DFT results

H₂* → 2 H* on the (112) facet of tetragonal WSi₂, Si-terminated and precovered with 9.6 Cl per nm² (1.24 nm² cell) was studied in harmonic transition-state theory on optB88-vdW//rev-vdW-DF2 (remark: the same calculation in rev-vdW-DF2 missed its lab check on clean surfaces' barriers; the surface itself rearranges; the layer rearranges into a lower form than its reference; the barrier may be far too high, as the path may not begin at the reactant's lowest pose; the saddle has no imaginary mode on a rigid slab; counts from the reactant's rearranged layer; the search may have missed a lower arrangement of the layer; may include a further rebuilding of the surface; DFT didn't follow the whole path), where its log10 of the backward rate constant in s⁻¹ (300 °C, per site at unit coverages) equals 6.7.

SiH₃Cl(a) → SiH₂Cl(a) + H(a) on Si-terminated t-MoSi₂(112) predosed to a coverage of 16.9 F atoms/nm² (1.24 nm² cell) was studied in harmonic transition-state theory on optB88-vdW//rev-vdW-DF2 (remark: the same calculation in rev-vdW-DF2 missed its lab check on clean surfaces' barriers; the surface itself rearranges; the layer rearranges into a higher form than its reference, and a lower one may exist; the layer has a lower arrangement that the search missed; may include a further rebuilding of the surface), where its log10 of the backward rate constant in s⁻¹ (300 °C, per site at unit coverages) equals 5.4.